Within HSE, ScInN2 [Pmmn] (at p = 2 GPa) is found to have a calculated smallest direct gap of 3.204 eV.

Within r²SCAN+rVV10+SOC, tantalum tetrafluoride (TaF4) [I4/mmm] ((001) biaxial strain, ε∥ = -3%, ε⊥ = 0) is found to have a density of states within about 0.2 eV of the Fermi level of 0.453 states/eV per atom, an energy relative to the unstrained cell of 27.76 meV/atom and a mean in-plane stress, positive in tension of -12.72 GPa.

MgCuZnCdSe4 [I-4] (at p = 6 GPa) was studied in r²SCAN+D4, where its volume equals 22.2 Å³/atom.

Within r²SCAN+D3(BJ), HfZrTi2S8 [P3m1] (-3% strain applied along the [11-20] axis) is found to have a lowest optical phonon at the zone centre (negative if imaginary) of 20.93 cm⁻¹.

Within LDA, Ni2MnCu [C2/c] (remark: not the ground state) is found to have a calculated band gap of 0.00 eV.

Within HSE, TlPbGaF6 [P3] (remark: doubtful: it relaxed to a cell whose proportions differ from the given one's by over 8%) is found to have a calculated band gap of 6.09 eV.

Zr3CuPtNiAl3 [P-6] was studied in HSEsol+SOC (remark: doubtful: the average over energy may be far from the value at the Fermi level itself, and can even change the other way), where its density of states within about 0.2 eV of the Fermi level equals 0.369 states/eV per atom.

MgHg2Zn3S6 [P3m1] (at 2 GPa) was studied in r²SCAN, where its calculated smallest direct gap equals 1.297 eV.

Al4Se3S3 [Cm] was studied in rVV10, where its volume equals 21.9 Å³/atom.

Within GGA-PBEsol, Cu2GaAlTe4 [I-42m] is found to have a formation energy of -0.26 eV/atom.

Within BEEF-vdW, Sb2Al2PAs3 [R3m] is found to have a volume of 28.4 Å³/atom.

Within AM05, Cd2SeS [P-4m2] ((3+3) SL) is found to have a calculated band gap of 0.74 eV.

Within MACE-MPA-0 (machine-learned potential), InGa [P-6m2] is found to have a volume of 23.3 Å³/atom.

Within PET-OMAD-S+D3(BJ) (machine-learned potential), GaAsS4 [I-4] (remark: doubtful: it relaxed to a cell whose proportions differ from the given one's by over 8%) is found to have a bulk modulus of 31 GPa.

Within r²SCAN, Hf5S [C2/m] is found to have a mean distance from the S site to its 12 nearest neighbours of 3.067 Å.

In2TeS4 [C2/m] was studied in HSE06+D3, where its shortest distance from S to its first shell of neighbours equals 2.395 Å and its longest distance from S to its first shell of neighbours equals 2.561 Å.